DFT results

Task: estimate the vdW-DF-cx result for MgYLa2O (P4/mmm).
Answer: E_form -1.28 eV atom⁻¹

Task: estimate the hybrid DFT (HSE06) result for VTa5 (Cmmm, orthorhombic) (biaxial ε_∥ = +2.25%, (010) plane).
Answer: calculated E_gap 0.00 eV

Task: estimate the DFT-LDA result for In2TlAl2Sb5 (Imm2).
Answer: V/N 31.8 A^3/atom

Task: estimate the PET-MAD-S 1.6 (machine-learned potential) result for Bi3In6Te2Se (C2/m, monoclinic).
Answer: G_Hill 24.00 GPa, E_Hill 61.90 GPa, highest Γ-point phonon frequency of the simulation cell 128.0 cm-1, Poisson's ratio (Voigt–Reuss–Hill average) 0.289, aggregate compressional wave velocity V_P 3.233 km/s and transverse wave speed c_T in a polycrystalline solid 1.760 km/s

Q: What does r2SCAN+D3(BJ)-ATM give for AgMgCl3 (R-3, rhombohedral)?
A: The conduction-band effective mass is 0.36 m0.

Task: estimate the WC result for InZr3 (P6_3/mmc, hexagonal).
Answer: E_form -0.27 eV atom⁻¹

Task: estimate the DFT (PBEsol) result for FrCsAgTlCl6 (F-43m).
Answer: minimum optical phonon frequency ω_min at the Γ point (imaginary modes negative) 38.67 cm-1

Q: What does r2SCAN+D3(BJ) give for Nb4C2SeSTe2 (Cm) (+0.5% biaxial strain in the (100) plane)?
A: The N(E) within ~0.2 eV of E_F is 0.168 states/eV per atom, the E(ε) − E(0) is 0.771 meV/atom and the mean in-plane stress (negative in compression) is 1.400 GPa.

Q: What does hybrid DFT (HSE06) give for Ca2Ba2As2O (I4/mmm, tetragonal)?
A: The E_form is -1.85 eV atom⁻¹.

Q: What does hybrid DFT (HSE06) give for ordered HfZrCo2Zn0.5Cd0.5 (C2, monoclinic)?
A: The E_form is 0.00 eV atom⁻¹.

Q: What does AK13 give for Bi2YNaO6 (R3, rhombohedral) (keeping the NaScBi2O6 lattice)?
A: The average ε_∞ is 5.560 and the directionally averaged long-wavelength refractive index is 2.358.

Q: What does DFT (r2SCAN) give for BeMg2O3 (Imm2)?
A: The static k value is 8.7.